First-principles data

Q: What does HSE06 give for O_i near the a-ZrO2/a-Al2O3 interface (amorphous Al2O3 side of interface 1, depth 1.5 Å, bound to 1 Al and 3 Zr in the +2 charge state, 3 Al and 1 Zr in the -2 state) (remark: one site in one model; the defect moves or rebonds away from this site; its depth differs with its charge; this method missed its lab check)?
A: The transition level above valence band of amorphous ZrO2 (+2/0) is 1.09 eV, the transition level below conduction band of amorphous ZrO2 (+2/0) is 3.97 eV, the transition level above valence band of amorphous Al2O3 (+2/0) is 1.09 eV and the transition level below conduction band of amorphous Al2O3 (+2/0) is 4.35 eV.